DFT results

r²SCAN predicts that Zr$_{3}$AlN (space group No. 63) has an intraband plasma frequency Ω$_{p}$ of 3.7 eV, a square root of the mean-square Fermi velocity of 0.42 ×10⁶ m/s, a total DOS at the Fermi level (both spins) of 0.53 per eV per atom, a λ of 0.37, an electron-phonon coupling parameter for transport of 0.41 and a phonon energy at which the cumulative transport electron-phonon coupling reaches half its total of 21 meV.